Calculated properties

When Y₂Au₄ZnAl₃ (P4̄m2) is calculated with DFT-r2SCAN, the reflectance (450 nm) is 40 %, the reflectance (550 nm) is 51 %, the reflectance (633 nm) is 69 % and the reflectance (650 nm) is 70 %. We ran DFT-r2SCAN on Sc₅FeCu₄ (P4/mmm) and found that its reflectance (450 nm) is 33 %, its reflectance (550 nm) is 38 %, its reflectance (633 nm) is 44 % and its reflectance (650 nm) is 46 %.